Computed values

F-covered amorphous SiO2 (4.1 F atoms/nm²), etch step (*O)2SiF2 + CF3(g) → (*O)SiF2• + *OCF3 (CF3• breaking the Si-O back bond, from the O side; once the site has reacted with 1 HF), site with one Si atom initially bonded to two F (1.56, 1.57 Å) and two O (1.60, 1.60 Å), 1.45 nm² surface cell | ωB97M-V//r2SCAN+rVV10 (remark: r2SCAN+rVV10 missed its lab check on barriers; one patch of a glass that a learned potential made; one site of one small amorphous model; semilocal DFT tends to lower or remove radicals' barriers; the surface is metastable, as it has a lower form) | E(TS) − E(adsorbed state): 3.69 eV | barrier height for the reverse reaction: 2.41 eV | effective activation energy Ea,eff (largest uphill climb from any state to a later one): 3.69 eV